Calculated properties

otherwise H-covered Si(001)-2×1, band of the umbrella of CH3 bonded to Si (one mode per cell) at the reacting site after the step SiH3CH3(g) → SiH2CH3* + H* (at the two atoms of one dimer (bare Ge and bare Ge)), 2.4 nm² cell
functional: PBEsol
remark: the product may have lower forms
harmonic normal-mode frequency: 1205 1/cm

amorphous SiO2 with a surface OH density of 4.1 nm⁻², band of the bend of OH bonded to Si (the 3rd highest in wavenumber of 3 such; one mode per cell) at the reacting site after the step O-H* + Hf(NEtMe)4 → O-Hf(NEtMe)3* + HNEtMe, in-plane cell area of 1.5 nm²
functional: rev-vdW-DF2
remark: such values missed their lab check in r2SCAN+rVV10; one small patch, and a learned potential made the glass; the product may have lower forms
harmonic normal-mode frequency: 1059 1/cm